Calculated properties

Y2Si2Se7 [C2/m]
functional: PBEsol
V/N: 27.4 A^3/atom